Computed values

crystal, space group, functional, magnetic moment per atom [μB/atom]
Ti9ScN9, "P-1, #2", r2SCAN, 0.00
Mg2CdBe2Te5, C2, r²SCAN+rVV10, 0.00
Hf3SrN4, "R-3m, #166", r2SCAN, 0.00
IrGd3Te2, "P2_1/m, #11", r²SCAN+rVV10, 1.22
Be3Ag2O4, "R-3m, #166", r2SCAN, 0.00
Mg4Nb2O9, P-3c1, r²SCAN+rVV10, 0.00
Ta2O5, P2/m, r2SCAN, 0.00
NaGd15Ti15PO48, P1, r²SCAN+U, 1.12
BaBiO5N, "Cm, #8", r2SCAN, 0.00
ordered HfTa0.5Nb0.5C2, "I-4m2, #119", r2SCAN, 0.00
SrO2, I4/mcm, r2SCAN, 0.00
AgBaNaSiO4, "P-42c, #112", r2SCAN, 0.00
BaPt2In2, I4/mmm, r2SCAN, 0.00
Al2CdSiP4, "Pmn2_1, #31", r²SCAN+rVV10, 0.00
Al7GaMn3CaTe16, "P1, #1", r2SCAN, 0.00
Ag23CuS8Br8, Cm, r²SCANh, 0.00